Computed values

a-Sc₀.₉B₀.₁O₁.₅/4H-SiC insulator-semiconductor interface / r2SCAN with hybrid band edges (remark: a learned potential made the glass) / ΔE_v (hole barrier): 2.299 eV
a-ZrO₂ with a Co₃Ni metal gate / r2SCAN with HSE06 band edges (remark: a learned potential made the glass; doubtful) / barrier height Φ_Bp: 3.592 eV
amorphous Ti0.9Mg0.1O1.9 on GaN / r2SCAN with hybrid band edges (remark: a learned potential made the glass) / ΔE_v (hole barrier): 0.902 eV
a-HfSiO₄ with a crystalline Nb₃TaC₄ metal gate, with 7 interfacial O atoms per nm² / r2SCAN with HSE06 band edges (remark: a learned potential made the glass; doubtful) / barrier height Φ_Bp: 4.164 eV
crystalline NbVC2 on amorphous Al2O3 with 7 O/nm² between them / r2SCAN with HSE06 band edges (remark: a learned potential made the glass; doubtful) / barrier height Φ_Bp: 3.266 eV
a-SiO₂ with a RuTa metal gate / r2SCAN with HSE06 band edges (remark: a learned potential made the glass; doubtful) / barrier height Φ_Bp: 5.096 eV
a-Nb₂Ti₂O₉/gallium nitride insulator-semiconductor interface / r2SCAN with hybrid band edges (remark: a learned potential made the glass) / ΔE_v (hole barrier): 1.409 eV
amorphous PrTaO4 on GaN / r2SCAN with hybrid band edges (remark: a learned potential made the glass; 4f levels left out) / ΔE_v (hole barrier): 1.115 eV
a-Al₂O₃ with a TiV metal gate / r2SCAN with HSE06 band edges (remark: a learned potential made the glass; doubtful) / barrier height Φ_Bp: 4.684 eV
amorphous Mg0.6B0.4O1.2 on 4H-SiC / r2SCAN with hybrid band edges (remark: a learned potential made the glass) / ΔE_v (hole barrier): 3.028 eV
amorphous Zr0.7Si0.3O1.45N0.36 on GaN / r2SCAN with hybrid band edges (remark: a learned potential made the glass) / ΔE_v (hole barrier): 0.182 eV
amorphous Sc0.6Nb0.4O1.9 on GaN / r2SCAN with hybrid band edges (remark: a learned potential made the glass) / ΔE_v (hole barrier): 1.259 eV
Nb3Tl on amorphous ZrO2 / r2SCAN with HSE06 band edges (remark: a learned potential made the glass; doubtful) / barrier height Φ_Bp: 3.909 eV
a-ZrO₂ with a largely disordered PtZr metal gate / r2SCAN with HSE06 band edges (remark: a learned potential made the glass; doubtful) / barrier height Φ_Bp: 4.063 eV
a-HfO₂ with a largely disordered thallium metal gate, with 4.5 interfacial O atoms per nm² / r2SCAN with HSE06 band edges (remark: a learned potential made the glass; doubtful) / barrier height Φ_Bp: 2.901 eV
a-SiO₂ with a CaZr metal gate / r2SCAN with HSE06 band edges (remark: a learned potential made the glass; doubtful) / barrier height Φ_Bp: 6.092 eV
a-HfO₂ with a largely disordered AuTl metal gate, with 2 interfacial O atoms per nm² / r2SCAN with HSE06 band edges (remark: a learned potential made the glass; doubtful) / barrier height Φ_Bp: 3.30 eV
a-Al₂O₃ with a largely disordered Pd₃Ca metal gate, with 7 interfacial O atoms per nm² / r2SCAN with HSE06 band edges (remark: a learned potential made the glass; doubtful) / barrier height Φ_Bp: 3.362 eV
a-HfO₂ with a crystalline TiWC₂ metal gate, with 4.5 interfacial O atoms per nm² / r2SCAN with HSE06 band edges (remark: a learned potential made the glass; doubtful) / barrier height Φ_Bp: 4.079 eV
a-Al₂O₃ with a largely disordered Ta₃Ba metal gate, with 2 interfacial O atoms per nm² / r2SCAN with HSE06 band edges (remark: a learned potential made the glass; doubtful) / barrier height Φ_Bp: 5.161 eV
Bi3Hf on amorphous HfO2 / r2SCAN with HSE06 band edges (remark: a learned potential made the glass; doubtful) / barrier height Φ_Bp: 4.065 eV
a-SiO₂ with a LuTc metal gate / r2SCAN with HSE06 band edges (remark: a learned potential made the glass; doubtful) / barrier height Φ_Bp: 5.797 eV
amorphous Si0.7Al0.3O1.85 on GaN / r2SCAN with hybrid band edges (remark: a learned potential made the glass) / ΔE_v (hole barrier): 1.79 eV
a-Al₂O₃ with a Rh₃Ti metal gate / r2SCAN with HSE06 band edges (remark: a learned potential made the glass; doubtful) / barrier height Φ_Bp: 3.917 eV